Computed values

compound	case	method	remark	¹⁷O quadrupole coupling C_Q (eQV_zz/h) [MHz]
InGaZnO₄ in the amorphous state	O atom (bonded to 1 In and 3 Ga; 2.30 Å from the defect) at an O vacancy holding one H (charge -1; as H on metal; the missing O was bonded to 2 Ga and 1 Zn; nearest metals Ga at 1.9 Å, Zn at 2.1 Å, Ga at 2.7 Å, Ga at 3.1 Å and Zn at 3.4 Å)	HSE06 on r²SCAN geometries	such values missed their lab check; a learned potential made the glass; it may ionize in a larger cell; metals trap two of the electrons, and in HSE06 such forms are almost never as stable as charge +1	-2.70